First-principles data

Task: estimate the DFT-r2SCAN result for Y4SiSb2Br in Pmmm.
Answer: volume 28.3 A^3/atom

Q: What does DFT-r2SCAN give for In2Mg2Ba in I4/mmm?
A: The volume is 29.9 A^3/atom.

Task: estimate the r2SCAN+D4 result for GaGe3HTe4 in P3m1.
Answer: volume 27.0 A^3/atom

Task: estimate the DFT-HSE06 result for thorium nitride iodide in P4/nmm.
Answer: volume 27.3 A^3/atom

Q: What does DFT-r2SCAN give for lithium hexafluoroarsenate(V) in Fm-3m?
A: The volume is 13.3 A^3/atom.

Task: estimate the optB86b-vdW result for Bi2InAlSe5 in R3m.
Answer: volume 28.1 A^3/atom

Task: estimate the DFT-r2SCAN result for InTl3Ca2 in P-3m1.
Answer: volume 27.8 A^3/atom

Task: estimate the DFT-r2SCAN result for Ni2Sc2B2C3 in I4/mmm.
Answer: volume 10.4 A^3/atom